Relaxed structures from a DFT study of N on O's site next to a vacancy of Zn in ZnO (P63mc)

They can include metastable forms and reference structures, such as a clean host or a free molecule. Learned potentials proposed many of the starting structures, and made any amorphous part.

A periodic cell (NO69Zn69, charge -1, net moment 2 μB), relaxed in HSE06:
139
Lattice="0 11.2078 -5.2115 8.0885 -8.4059 -5.2115 -8.0885 -8.4059 -5.2115" pbc="T T T"
O -0.017 -3.723 -13.673
O -0.002 -9.36 -13.647
Zn 0.019 -7.46 -13.087
Zn 1.621 -4.671 -13.052
Zn -1.627 -4.675 -13.025
Zn -3.261 -1.852 -13.01
Zn -0.01 -1.86 -13.026
Zn 3.248 -1.856 -13.02
O -1.625 -10.287 -11.057
O -3.247 -7.474 -11.052
O -4.704 0.868 -11.098
O 1.617 0.932 -11.051
O -0.019 -13.085 -11.034
O 1.617 -10.303 -11.041
O -0.029 -7.501 -11.047
O 3.261 -7.502 -11.047
O -1.622 -4.676 -11.048
O 1.617 -4.629 -11.034
O -3.237 -1.895 -11.041
O -0.007 -1.862 -11.05
O 3.242 -1.86 -11.044
O -1.578 0.939 -11.045
O 4.812 0.94 -11.044
Zn 1.617 -6.543 -10.544
Zn -0.122 -14.964 -10.422
Zn 1.62 -12.167 -10.413
Zn -1.637 -12.138 -10.411
Zn -0.002 -9.351 -10.431
Zn -1.612 -6.55 -10.436
Zn -3.237 -3.74 -10.417
Zn -0.006 -3.733 -10.429
Zn 3.241 -3.732 -10.429
Zn -4.878 -0.885 -10.425
Zn -1.641 -0.925 -10.438
Zn 1.616 -0.934 -10.432
Zn 4.876 -0.923 -10.435
Zn -3.25 1.849 -10.419
Zn 6.484 1.848 -10.419
Zn 0.011 1.878 -10.423
Zn 3.222 1.877 -10.422
O -3.237 -9.336 -8.47
O -1.619 -6.539 -8.451
O 1.615 -6.542 -8.509
O 4.847 -6.538 -8.452
O -1.619 -0.937 -8.451
O -1.632 -12.139 -8.436
O 1.618 -12.15 -8.436
O -0.004 -9.352 -8.446
O 3.238 -9.352 -8.447
O -4.858 -6.551 -8.423
O -6.47 -3.754 -8.423
O -3.237 -3.752 -8.436
O -0.006 -3.737 -8.447
O 3.239 -3.736 -8.447
O 6.47 -3.749 -8.435
O -4.851 -0.954 -8.436
O 1.616 -0.929 -8.447
O 4.853 -0.934 -8.448
O -3.212 1.876 -8.434
O 0.01 1.875 -8.436
O 3.224 1.875 -8.436
O 6.447 1.875 -8.434
O -4.828 4.687 -8.443
O -1.604 4.679 -8.436
O 1.619 4.674 -8.447
O 4.842 4.678 -8.438
O -6.471 1.889 -8.194
Zn 0.014 -7.474 -7.852
Zn 3.216 -7.474 -7.853
Zn 1.617 -4.689 -7.86
Zn -4.871 0.945 -7.876
Zn -4.863 -10.274 -7.764
Zn -1.635 -10.266 -7.803
Zn 1.617 -10.275 -7.819
Zn 4.869 -10.265 -7.802
Zn -3.215 -7.493 -7.814
Zn -4.849 -4.67 -7.793
Zn -1.615 -4.678 -7.818
Zn 4.848 -4.678 -7.82
Zn -6.471 -1.863 -7.814
Zn -3.238 -1.871 -7.828
Zn -0.003 -1.871 -7.837
Zn 3.237 -1.87 -7.837
Zn 6.473 -1.869 -7.826
Zn -1.615 0.931 -7.828
Zn 1.617 0.934 -7.81
Zn 4.849 0.933 -7.824
Zn -3.22 3.73 -7.808
Zn 0.008 3.743 -7.808
Zn 3.231 3.742 -7.807
Zn 1.618 6.55 -7.806
Zn -1.592 6.554 -7.796
O 0.024 -7.47 -5.862
O 3.211 -7.47 -5.862
O 1.618 -4.67 -5.874
O 0 -1.869 -5.86
O 3.235 -1.869 -5.86
O -0.15 9.273 -5.887
O -3.159 -7.474 -5.841
O 6.394 -7.476 -5.846
N -6.462 -7.24 -5.832
O -4.831 -4.678 -5.817
O -1.608 -4.67 -5.841
O 4.845 -4.671 -5.842
O -3.229 -1.881 -5.847
O -1.61 0.93 -5.844
O 1.616 0.931 -5.818
O -3.23 3.73 -5.831
O 0.007 3.729 -5.827
O 3.229 3.726 -5.825
O -1.617 6.513 -5.827
O 1.618 6.518 -5.834
Zn -4.734 -6.56 -5.192
Zn -1.567 -6.531 -5.201
Zn 1.617 -6.523 -5.215
Zn 4.802 -6.532 -5.203
Zn -3.215 -3.732 -5.197
Zn 0.011 -3.733 -5.223
Zn 3.225 -3.733 -5.224
Zn 1.617 -0.957 -5.236
Zn -4.852 -0.946 -5.22
Zn -1.618 -0.941 -5.223
Zn 4.852 -0.94 -5.221
Zn -3.243 1.855 -5.225
Zn -0.014 1.869 -5.223
Zn 3.244 1.867 -5.215
Zn -1.616 4.667 -5.204
Zn 1.619 4.677 -5.193
Zn 0.025 7.52 -5.212
O 0.013 -3.739 -3.26
O 3.224 -3.738 -3.261
O -1.617 -0.931 -3.26
O 1.616 -0.937 -3.255
O -3.22 -3.731 -3.222
O -0.011 1.861 -3.223
Zn 1.605 0.906 -2.756
Zn 0.007 -1.87 -2.552
Zn -1.646 0.912 -2.609
Zn -0.005 3.739 -2.588

A periodic cell (NO69Zn69, charge +3), relaxed in HSE06:
139
Lattice="0 11.2078 -5.2115 8.0885 -8.4059 -5.2115 -8.0885 -8.4059 -5.2115" pbc="T T T"
O 0.003 -9.341 -13.659
O 0.007 -3.72 -13.62
Zn 0.062 -7.448 -13.048
Zn -1.603 -4.67 -12.957
Zn 1.63 -4.713 -13.023
Zn -3.214 -1.886 -13.041
Zn 3.217 -1.86 -12.986
Zn 0.009 -1.838 -12.957
O -5.781 0.896 -11.181
O 0.017 -13.087 -11.059
O -0.009 -7.482 -11.056
O -3.283 -1.811 -11.063
O 4.856 0.915 -11.059
O -1.593 -10.267 -11.039
O 1.61 -10.29 -11.033
O -3.216 -7.457 -11.038
O 3.241 -7.487 -11.027
O -1.62 -4.644 -11.016
O 1.605 -4.644 -11.029
O 3.219 -1.858 -11.015
O -0.032 -1.844 -10.998
O 1.584 0.906 -11.034
O -1.697 0.951 -11.033
N -5.285 1.974 -10.826
Zn 1.612 -6.532 -10.463
Zn -1.608 -12.104 -10.409
Zn 1.622 -12.138 -10.385
Zn 0.017 -9.319 -10.398
Zn -1.584 -6.524 -10.419
Zn -3.227 -3.703 -10.415
Zn 0.007 -3.722 -10.392
Zn 3.21 -3.731 -10.398
Zn -4.917 -1.063 -10.376
Zn -1.648 -0.915 -10.387
Zn 1.601 -0.945 -10.364
Zn 4.832 -0.948 -10.395
Zn 3.179 1.843 -10.441
Zn -0.019 1.857 -10.428
Zn -0.287 -14.774 -10.264
Zn -3.095 2.044 -10.297
Zn 6.141 2.042 -10.271
O 1.622 -6.549 -8.469
O -6.467 -3.715 -8.465
O 6.494 -3.722 -8.453
O -4.866 -0.908 -8.466
O 3.263 1.861 -8.464
O 1.63 4.635 -8.464
O 4.893 4.656 -8.47
O -1.611 -12.145 -8.437
O 1.61 -12.148 -8.424
O 3.224 -9.354 -8.422
O -3.25 -9.333 -8.432
O -0.018 -9.349 -8.424
O -4.836 -6.531 -8.441
O -1.603 -6.527 -8.45
O 4.865 -6.541 -8.434
O -3.252 -3.717 -8.446
O -0.003 -3.729 -8.413
O 3.246 -3.738 -8.417
O -1.635 -0.927 -8.415
O 1.618 -0.93 -8.368
O 4.864 -0.936 -8.426
O -6.461 1.878 -8.357
O -3.225 1.882 -8.392
O -0.01 1.865 -8.449
O 6.477 1.868 -8.425
O -4.853 4.681 -8.434
O -1.619 4.668 -8.442
Zn 1.617 -4.694 -7.856
Zn 1.614 6.49 -7.872
Zn -1.623 -10.278 -7.803
Zn 1.6 -10.278 -7.805
Zn 4.828 -10.295 -7.834
Zn -3.197 -7.451 -7.832
Zn 0.012 -7.47 -7.831
Zn 3.229 -7.474 -7.845
Zn -1.634 -4.663 -7.835
Zn 4.875 -4.669 -7.845
Zn -4.857 -4.649 -7.822
Zn -6.454 -1.86 -7.771
Zn -3.257 -1.855 -7.81
Zn -0.027 -1.872 -7.814
Zn 3.253 -1.881 -7.816
Zn 6.467 -1.869 -7.786
Zn -1.611 0.936 -7.79
Zn 4.85 0.916 -7.787
Zn -4.889 0.969 -7.802
Zn 1.623 0.973 -7.842
Zn -0.001 3.73 -7.83
Zn 3.261 3.73 -7.846
Zn -3.236 3.754 -7.768
Zn -1.643 6.532 -7.843
O -5.929 -8.2 -5.864
O 3.257 -7.503 -5.854
O 6.495 -7.486 -5.86
O -3.143 -7.401 -5.861
O -1.64 -4.652 -5.851
O 1.626 -4.709 -5.862
O 4.905 -4.676 -5.858
O 3.269 3.755 -5.865
O -1.637 6.548 -5.858
O 1.599 6.492 -5.888
O 0.019 -7.493 -5.849
O -4.886 -4.704 -5.846
O -3.278 -1.877 -5.837
O -0.033 -1.873 -5.79
O 3.275 -1.883 -5.799
O -1.622 0.947 -5.813
O 1.63 0.997 -5.837
O -3.259 3.742 -5.811
O -0.014 3.752 -5.844
Zn 1.625 -0.902 -5.442
Zn 0.008 -3.791 -5.297
Zn 3.25 -3.801 -5.304
Zn -1.692 -0.916 -5.264
Zn 1.634 -6.578 -5.232
Zn -1.526 -6.493 -5.207
Zn 4.801 -6.511 -5.231
Zn -3.256 -3.732 -5.217
Zn -4.879 -0.927 -5.185
Zn 4.909 -0.903 -5.237
Zn -3.262 1.869 -5.205
Zn -0.022 1.893 -5.234
Zn 3.282 1.904 -5.239
Zn -1.65 4.642 -5.214
Zn 1.639 4.594 -5.227
Zn -4.656 -6.466 -5.129
Zn -0.004 7.086 -5.082
O 1.615 -0.936 -3.396
O 0.001 -3.77 -3.26
O 3.236 -3.798 -3.282
O -3.253 -3.748 -3.238
O -1.632 -0.937 -3.23
O 0.019 1.864 -3.211
Zn -0.005 -1.889 -3.124
Zn 3.227 -1.921 -3.089
Zn 1.642 0.914 -2.925
Zn -1.62 0.937 -2.643
Zn 0.015 3.755 -2.618

A periodic cell (NO69Zn69, charge +2, net moment 1 μB), relaxed in HSE06:
139
Lattice="0 11.2078 -5.2115 8.0885 -8.4059 -5.2115 -8.0885 -8.4059 -5.2115" pbc="T T T"
O -0.009 -9.35 -13.657
O 0.002 -3.721 -13.625
Zn 0.032 -7.464 -13.031
Zn -1.607 -4.669 -12.957
Zn 1.635 -4.708 -13.037
Zn -3.229 -1.879 -13.035
Zn 3.219 -1.869 -13.018
Zn -0.001 -1.839 -12.972
O -5.66 0.86 -11.31
O 0.018 -13.103 -11.056
O -3.311 -1.79 -11.057
O 4.854 0.913 -11.074
O -1.613 -10.275 -11.035
O 1.603 -10.288 -11.041
O -3.228 -7.477 -11.033
O -0.03 -7.487 -11.037
O 3.253 -7.484 -11.032
O -1.636 -4.639 -11.015
O 1.599 -4.634 -11.032
O 3.218 -1.857 -11.04
O -0.051 -1.841 -11.01
O 1.576 0.914 -11.048
O -1.712 0.968 -11.031
N -5.179 2.007 -10.825
Zn 1.61 -6.533 -10.495
Zn 3.175 1.845 -10.457
Zn -1.608 -12.117 -10.41
Zn 1.625 -12.142 -10.4
Zn -0.001 -9.329 -10.399
Zn -1.61 -6.524 -10.417
Zn -3.247 -3.679 -10.417
Zn -0.003 -3.719 -10.398
Zn 3.215 -3.734 -10.422
Zn 4.833 -0.952 -10.414
Zn -4.951 -0.916 -10.429
Zn -1.669 -0.901 -10.394
Zn 1.592 -0.945 -10.397
Zn -0.037 1.869 -10.441
Zn -0.244 -14.814 -10.282
Zn 6.133 2.038 -10.269
Zn -3.166 2.054 -10.334
O -1.607 -6.526 -8.451
O 1.627 -6.55 -8.488
O -6.463 -3.716 -8.457
O 6.505 -3.738 -8.453
O -4.87 -0.896 -8.488
O -0.004 1.869 -8.464
O 3.268 1.858 -8.484
O 1.636 4.631 -8.466
O -4.851 4.677 -8.452
O 4.89 4.658 -8.471
O -1.619 -12.143 -8.438
O 1.605 -12.147 -8.434
O -0.032 -9.351 -8.423
O 3.22 -9.354 -8.433
O -3.285 -9.349 -8.417
O -4.839 -6.538 -8.44
O 4.882 -6.546 -8.442
O -3.253 -3.715 -8.446
O 0 -3.73 -8.42
O 3.253 -3.748 -8.444
O -1.635 -0.922 -8.419
O 1.615 -0.934 -8.411
O 4.869 -0.941 -8.449
O -3.209 1.887 -8.396
O 6.459 1.865 -8.421
O -1.595 4.673 -8.43
O -6.489 1.868 -8.268
Zn 4.829 -10.294 -7.85
Zn 3.236 -7.47 -7.861
Zn 1.624 -4.694 -7.866
Zn 1.624 0.964 -7.865
Zn 1.621 6.49 -7.873
Zn -1.649 -10.272 -7.801
Zn 1.592 -10.275 -7.818
Zn -3.203 -7.46 -7.817
Zn 0.013 -7.464 -7.842
Zn -4.853 -4.667 -7.823
Zn -1.634 -4.663 -7.837
Zn 4.875 -4.673 -7.846
Zn -6.445 -1.854 -7.787
Zn -0.023 -1.867 -7.824
Zn 3.248 -1.885 -7.849
Zn 6.457 -1.883 -7.783
Zn -3.27 -1.846 -7.831
Zn -1.603 0.946 -7.793
Zn 4.836 0.901 -7.777
Zn -4.879 0.983 -7.827
Zn 0.012 3.721 -7.812
Zn 3.264 3.72 -7.841
Zn -3.228 3.76 -7.795
Zn -1.634 6.538 -7.848
O -5.919 -8.119 -5.922
O 0.037 -7.48 -5.859
O 3.267 -7.501 -5.868
O 6.496 -7.493 -5.861
O -3.104 -7.353 -5.857
O 1.641 -4.702 -5.872
O 4.898 -4.674 -5.862
O -1.623 -4.636 -5.854
O 3.274 -1.885 -5.864
O 1.64 0.991 -5.883
O 3.271 3.738 -5.864
O -1.63 6.544 -5.86
O 1.601 6.482 -5.889
O -4.889 -4.718 -5.843
O -3.28 -1.882 -5.85
O -0.023 -1.866 -5.81
O -1.598 0.95 -5.808
O -3.249 3.744 -5.827
O 0.002 3.729 -5.824
Zn 1.65 -0.897 -5.425
Zn 0.026 -3.777 -5.306
Zn 3.253 -3.762 -5.283
Zn -1.686 -0.922 -5.282
Zn 1.647 -6.568 -5.234
Zn -4.731 -6.537 -5.181
Zn -1.508 -6.478 -5.199
Zn 4.808 -6.505 -5.232
Zn -3.259 -3.749 -5.231
Zn -4.879 -0.925 -5.201
Zn 4.868 -0.929 -5.201
Zn -3.246 1.87 -5.218
Zn 0.023 1.862 -5.189
Zn 3.263 1.884 -5.213
Zn -1.636 4.632 -5.218
Zn 1.654 4.601 -5.221
Zn 0.007 7.091 -5.086
O 1.612 -0.935 -3.438
O 0.007 -3.766 -3.267
O 3.234 -3.792 -3.289
O -3.248 -3.748 -3.248
O -1.633 -0.943 -3.243
O 0.075 1.828 -3.172
Zn 0.009 -1.88 -3.135
Zn 3.174 -1.922 -2.84
Zn 1.691 0.845 -2.694
Zn -1.596 0.932 -2.651
Zn 0.029 3.729 -2.621

A periodic cell (NO69Zn69, charge +1, net moment 2 μB), relaxed in HSE06:
139
Lattice="0 11.2078 -5.2115 8.0885 -8.4059 -5.2115 -8.0885 -8.4059 -5.2115" pbc="T T T"
O -0.013 -9.336 -13.699
O 0.002 -3.722 -13.633
Zn 0.026 -7.466 -13.039
Zn -1.616 -4.708 -13.012
Zn 1.637 -4.702 -13.039
Zn -3.237 -1.885 -13.046
Zn 3.217 -1.867 -13.018
Zn -0.007 -1.839 -12.991
O -5.588 0.872 -11.306
O -1.621 -10.276 -11.054
O 1.601 -10.284 -11.063
O -3.236 -7.463 -11.061
O -1.646 -4.644 -11.053
O -3.317 -1.795 -11.064
O 4.843 0.916 -11.062
O 0.014 -13.111 -11.045
O -0.031 -7.486 -11.035
O 3.261 -7.482 -11.025
O 1.606 -4.63 -11.033
O 3.211 -1.867 -11.043
O -0.053 -1.835 -11.027
O 1.592 0.926 -11.046
O -1.701 0.978 -11.039
N -5.143 2.02 -10.797
Zn 1.612 -6.532 -10.502
Zn -1.622 -12.12 -10.424
Zn 1.625 -12.137 -10.412
Zn -0.005 -9.334 -10.412
Zn -1.616 -6.521 -10.429
Zn -3.252 -3.688 -10.43
Zn -0.013 -3.723 -10.43
Zn 3.222 -3.735 -10.405
Zn -4.96 -0.926 -10.426
Zn -1.676 -0.897 -10.413
Zn 1.595 -0.937 -10.409
Zn 4.828 -0.947 -10.418
Zn 6.474 1.783 -10.434
Zn -0.019 1.871 -10.433
Zn 3.217 1.853 -10.437
Zn -0.257 -14.838 -10.296
Zn -3.135 2.072 -10.316
O -1.609 -6.523 -8.458
O 1.624 -6.546 -8.489
O -3.25 -3.72 -8.453
O -0.006 -3.737 -8.454
O -4.863 -0.898 -8.484
O -0.002 1.864 -8.453
O 3.246 1.866 -8.459
O 6.474 1.85 -8.483
O 1.623 4.645 -8.455
O -4.843 4.676 -8.452
O 4.877 4.654 -8.463
O -1.628 -12.136 -8.445
O 1.603 -12.142 -8.442
O -0.034 -9.35 -8.432
O 3.215 -9.355 -8.444
O -3.295 -9.343 -8.436
O 4.883 -6.555 -8.43
O -4.847 -6.547 -8.446
O -6.467 -3.72 -8.448
O 3.248 -3.748 -8.423
O 6.497 -3.749 -8.431
O -1.642 -0.92 -8.443
O 1.615 -0.936 -8.428
O 4.852 -0.945 -8.442
O -3.194 1.891 -8.381
O -1.596 4.676 -8.429
O -6.479 1.868 -8.238
Zn 3.231 -7.474 -7.857
Zn 1.608 -4.689 -7.854
Zn -0.026 -1.872 -7.857
Zn -1.659 -10.265 -7.812
Zn 1.594 -10.271 -7.814
Zn 4.823 -10.294 -7.829
Zn -3.206 -7.458 -7.822
Zn 0.011 -7.464 -7.845
Zn -4.857 -4.669 -7.835
Zn -1.627 -4.658 -7.829
Zn 4.87 -4.683 -7.83
Zn 3.236 -1.879 -7.824
Zn 6.474 -1.871 -7.823
Zn -6.475 -1.841 -7.827
Zn -3.263 -1.849 -7.827
Zn -1.596 0.93 -7.773
Zn 1.622 0.947 -7.839
Zn 4.856 0.923 -7.828
Zn -4.866 0.98 -7.822
Zn 0.007 3.719 -7.802
Zn 3.248 3.729 -7.826
Zn -3.222 3.765 -7.771
Zn -1.638 6.543 -7.825
Zn 1.602 6.504 -7.847
O -5.883 -8.114 -5.916
O 0.039 -7.479 -5.86
O 3.248 -7.494 -5.867
O -3.086 -7.342 -5.862
O 1.617 -4.688 -5.862
O -0.032 -1.869 -5.879
O 1.632 0.958 -5.853
O 1.543 6.545 -5.866
O 6.509 -7.558 -5.845
O -4.884 -4.714 -5.85
O 4.894 -4.714 -5.843
O -1.608 -4.62 -5.85
O -3.265 -1.878 -5.849
O 3.247 -1.888 -5.834
O -1.593 0.93 -5.793
O -3.236 3.745 -5.805
O -0.002 3.718 -5.817
O 3.231 3.762 -5.846
O -1.641 6.536 -5.846
Zn 3.251 -3.784 -5.278
Zn 1.594 -0.934 -5.349
Zn 1.644 -6.553 -5.226
Zn 4.839 -6.582 -5.229
Zn -4.715 -6.529 -5.181
Zn -1.494 -6.459 -5.194
Zn -3.252 -3.743 -5.23
Zn 0.022 -3.721 -5.242
Zn -1.645 -0.953 -5.229
Zn -4.874 -0.931 -5.212
Zn 4.858 -0.918 -5.23
Zn -3.231 1.865 -5.206
Zn 0.021 1.858 -5.175
Zn 3.25 1.891 -5.228
Zn -1.613 4.666 -5.2
Zn 1.606 4.673 -5.215
Zn -0.05 7.474 -5.225
O 1.531 -0.98 -3.371
O 3.226 -3.795 -3.285
O -3.256 -3.75 -3.251
O -0.006 -3.744 -3.241
O -1.632 -0.959 -3.229
O 0.071 1.824 -3.158
Zn 3.158 -1.917 -2.861
Zn -0.029 -1.895 -2.667
Zn 1.686 0.824 -2.701
Zn -1.598 0.912 -2.63
Zn 0.027 3.725 -2.614

A periodic cell (NO69Zn69, charge +2, net moment 1 μB), relaxed in HSE06:
139
Lattice="0 11.2078 -5.2115 8.0885 -8.4059 -5.2115 -8.0885 -8.4059 -5.2115" pbc="T T T"
O 0.006 -3.765 -13.671
O 0.087 -9.354 -13.584
Zn -1.61 -4.696 -13.055
Zn 0.028 -7.452 -13.038
Zn 1.635 -4.687 -13.027
Zn -3.233 -1.878 -13.009
Zn -0.026 -1.928 -13.01
Zn 3.236 -1.924 -12.973
O 4.837 0.946 -11.152
O 0.01 -13.08 -11.053
O -3.208 -7.479 -11.062
O 0.026 -7.465 -11.059
O 3.263 -7.331 -11.086
O -1.601 -4.675 -11.07
O 1.622 -4.632 -11.059
O 1.644 0.936 -11.102
O -4.842 0.969 -11.093
O -1.593 0.956 -11.061
O -1.5 -10.273 -11.029
O -3.218 -1.862 -10.988
O 0.024 -1.861 -11.04
O 3.267 -1.865 -11.025
O 1.94 -10.263 -10.743
Zn 1.67 -6.53 -10.467
Zn -3.221 -3.779 -10.477
Zn -4.868 -0.877 -10.489
Zn -1.563 -0.896 -10.47
Zn -0.002 -14.968 -10.428
Zn 1.624 -12.3 -10.36
Zn -1.608 -12.147 -10.404
Zn 0.035 -9.258 -10.36
Zn -1.595 -6.536 -10.435
Zn 3.262 -3.757 -10.429
Zn 0.012 -3.738 -10.431
Zn 1.649 -0.934 -10.425
Zn 4.878 -0.915 -10.428
Zn -6.469 1.866 -10.432
Zn -3.222 1.881 -10.443
Zn 0.03 1.884 -10.441
Zn 3.247 1.871 -10.443
Zn 6.462 1.853 -10.446
O 3.127 -9.656 -8.916
O -3.227 -9.338 -8.475
O -4.846 -6.55 -8.468
O -1.61 -6.528 -8.455
O 1.598 -6.526 -8.465
O 4.892 -6.536 -8.465
O -4.827 -0.895 -8.469
O 4.905 -0.934 -8.451
O 6.483 1.846 -8.474
O -6.455 1.868 -8.473
O -3.204 1.88 -8.481
O 0.04 1.883 -8.466
O 3.261 1.869 -8.477
O -4.834 4.656 -8.465
O -1.596 4.682 -8.458
O 1.646 4.675 -8.469
O -1.614 -12.154 -8.424
O 1.613 -12.225 -8.418
O -0.007 -9.335 -8.419
O 3.259 -3.75 -8.447
O -6.442 -3.695 -8.395
O -3.229 -3.738 -8.444
O 0 -3.726 -8.447
O 6.506 -3.722 -8.438
O -1.576 -0.911 -8.441
O 1.657 -0.93 -8.449
O 4.858 4.666 -8.445
Zn -3.209 -1.849 -8.274
Zn -4.849 -10.262 -7.857
Zn 4.874 -10.315 -7.888
Zn 3.24 -7.27 -7.864
Zn -1.593 0.98 -7.856
Zn 1.511 -10.377 -7.826
Zn -1.64 -10.279 -7.823
Zn -3.223 -7.476 -7.842
Zn -0.003 -7.456 -7.812
Zn -4.846 -4.701 -7.849
Zn -1.598 -4.672 -7.832
Zn 1.622 -4.643 -7.832
Zn 4.892 -4.648 -7.824
Zn 0.046 -1.865 -7.847
Zn 3.282 -1.876 -7.846
Zn 6.518 -1.861 -7.805
Zn -6.371 -1.84 -7.815
Zn 1.645 0.94 -7.834
Zn 4.871 0.931 -7.824
Zn -4.824 0.975 -7.765
Zn -3.211 3.732 -7.817
Zn 3.241 3.728 -7.821
Zn 0.027 3.751 -7.833
Zn -1.57 6.519 -7.777
Zn 1.632 6.534 -7.826
O -6.484 -7.483 -5.874
O -3.208 -7.457 -5.865
O 3.251 -7.49 -5.931
O -4.865 -4.729 -5.869
O 1.632 -4.664 -5.851
O 0.026 -1.874 -5.859
O 3.299 -1.883 -5.86
O 1.63 0.925 -5.854
O -1.572 0.983 -5.871
O 0.023 -7.455 -5.845
O 6.468 -7.484 -5.845
O 4.878 -4.678 -5.844
O -1.63 -4.629 -5.845
O 3.235 3.727 -5.837
O -3.184 3.776 -5.847
O 0.039 3.783 -5.849
O -1.582 6.57 -5.815
O 1.632 6.55 -5.84
O -0.001 9.328 -5.838
Zn -3.24 1.879 -5.252
Zn -4.86 -6.628 -5.222
Zn -1.591 -6.549 -5.217
Zn 1.646 -6.534 -5.229
Zn 4.857 -6.543 -5.212
Zn 0.022 -3.745 -5.207
Zn 3.261 -3.747 -5.214
Zn 1.706 -0.944 -5.246
Zn 4.919 -0.944 -5.239
Zn 3.259 1.847 -5.232
Zn 0.059 1.939 -5.234
Zn -1.591 4.694 -5.206
Zn 1.646 4.697 -5.193
Zn 0.032 7.477 -5.164
Zn -3.282 -4.029 -5.107
Zn -1.266 -0.71 -5.117
N -4.89 -1.674 -4.988
O -1.63 -0.936 -3.262
O 1.602 -0.943 -3.272
O 0.01 1.874 -3.255
O -3.224 -3.774 -3.222
O 0.009 -3.737 -3.241
O 3.252 -3.739 -3.229
Zn 0.024 -1.891 -2.585
Zn 1.624 0.923 -2.636
Zn -1.598 0.959 -2.588
Zn 0.018 3.739 -2.611

A periodic cell (NO69Zn69, charge +1, net moment 2 μB), relaxed in HSE06:
139
Lattice="0 11.2078 -5.2115 8.0885 -8.4059 -5.2115 -8.0885 -8.4059 -5.2115" pbc="T T T"
O 0.015 -3.719 -13.663
O 0.028 -9.342 -13.621
Zn 0.02 -7.445 -13.04
Zn -1.604 -4.659 -13.047
Zn 1.62 -4.679 -13.005
Zn -3.227 -1.873 -13.043
Zn -0.001 -1.87 -12.994
Zn 3.242 -1.884 -12.981
O 0.035 -13.045 -11.062
O -1.584 -10.277 -11.051
O -3.22 -7.48 -11.07
O -0.001 -7.439 -11.059
O 3.234 -7.345 -11.108
O -1.617 -4.645 -11.063
O -3.224 -1.865 -11.053
O -4.853 0.979 -11.115
O 1.6 -4.651 -11.041
O -0.004 -1.862 -11.026
O 3.234 -1.872 -11.025
O -1.615 0.921 -11.035
O 1.589 0.919 -11.029
O 4.88 0.918 -11.027
Zn -3.246 -3.742 -10.466
Zn -4.839 -0.879 -10.547
Zn 3.235 1.876 -10.506
Zn 0 -14.954 -10.421
Zn -1.603 -12.149 -10.408
Zn 1.674 -6.553 -10.41
Zn -1.638 -6.487 -10.44
Zn 3.234 -3.759 -10.42
Zn 0.005 -3.734 -10.41
Zn -1.61 -0.934 -10.409
Zn 1.62 -0.93 -10.405
Zn 4.848 -0.93 -10.406
Zn -6.473 1.864 -10.434
Zn -3.23 1.861 -10.432
Zn 0.002 1.872 -10.415
Zn 6.466 1.875 -10.417
Zn 1.686 -12.4 -10.338
Zn -0.287 -9.126 -10.28
O -4.844 -0.867 -8.564
O -3.213 -9.352 -8.482
O -4.852 -6.574 -8.483
O -1.611 -6.542 -8.459
O -6.449 -3.746 -8.454
O -3.249 -3.747 -8.463
O -6.477 1.883 -8.477
O -3.23 1.883 -8.476
O 3.235 1.861 -8.484
O -1.604 -12.145 -8.44
O 1.623 -12.148 -8.445
O -0.008 -9.341 -8.421
O 1.606 -6.52 -8.431
O 4.865 -6.518 -8.431
O -0.012 -3.732 -8.43
O 3.236 -3.737 -8.437
O 6.487 -3.73 -8.431
O -1.657 -0.946 -8.397
O 1.604 -0.941 -8.422
O 4.863 -0.94 -8.423
O -0.013 1.87 -8.436
O 6.482 1.873 -8.438
O -4.853 4.668 -8.442
O -1.631 4.682 -8.449
O 1.612 4.674 -8.433
O 4.86 4.673 -8.443
O 3.237 -9.338 -8.235
Zn -6.411 -1.859 -8.132
Zn -3.297 -1.868 -7.994
Zn -4.853 -10.257 -7.874
Zn 3.236 -7.49 -7.856
Zn -4.844 -4.727 -7.85
Zn 3.238 3.721 -7.861
Zn -1.63 -10.296 -7.784
Zn 1.654 -10.258 -7.823
Zn 4.817 -10.262 -7.822
Zn -3.225 -7.487 -7.845
Zn 0.02 -7.444 -7.784
Zn -1.619 -4.676 -7.834
Zn 1.619 -4.665 -7.813
Zn 4.853 -4.664 -7.815
Zn -0.01 -1.872 -7.824
Zn 3.233 -1.874 -7.834
Zn 6.477 -1.87 -7.827
Zn 1.621 0.945 -7.849
Zn 4.849 0.946 -7.85
Zn -4.853 0.966 -7.779
Zn -1.64 0.954 -7.829
Zn -3.237 3.726 -7.793
Zn -0.013 3.743 -7.834
Zn -1.619 6.533 -7.792
Zn 1.613 6.534 -7.817
N -4.153 -2.067 -5.959
O -6.491 -7.483 -5.868
O -3.208 -7.49 -5.871
O -4.844 -4.821 -5.872
O -5.387 -2.043 -5.926
O 1.603 0.926 -5.858
O 3.239 3.717 -5.865
O -0.005 -7.462 -5.82
O 6.476 -7.461 -5.826
O 3.234 -7.436 -5.823
O 1.6 -4.654 -5.828
O 4.873 -4.651 -5.83
O -1.648 -4.642 -5.847
O -0.043 -1.874 -5.835
O 3.231 -1.886 -5.847
O -1.621 0.965 -5.847
O -3.219 3.756 -5.828
O -0.001 3.756 -5.848
O -1.618 6.542 -5.82
O 1.612 6.542 -5.818
O -0.003 9.337 -5.83
Zn 1.632 4.65 -5.263
Zn -4.844 -6.672 -5.195
Zn -1.621 -6.541 -5.208
Zn 1.625 -6.531 -5.208
Zn 4.845 -6.53 -5.215
Zn -3.287 -3.909 -5.155
Zn 3.235 -3.755 -5.21
Zn -0.011 -3.747 -5.193
Zn 1.632 -0.94 -5.245
Zn 4.826 -0.941 -5.246
Zn 3.236 1.845 -5.25
Zn -3.294 1.854 -5.199
Zn 0.016 1.91 -5.228
Zn -1.623 4.672 -5.201
Zn -0.02 7.483 -5.219
Zn -1.368 -0.736 -5.08
O 1.597 -0.942 -3.27
O -3.237 -3.744 -3.237
O -0.008 -3.74 -3.222
O 3.235 -3.74 -3.225
O -1.613 -0.935 -3.212
O -0.004 1.866 -3.247
Zn 0.011 -1.885 -2.581
Zn 1.611 0.921 -2.631
Zn -1.636 0.96 -2.579
Zn 0.003 3.731 -2.625
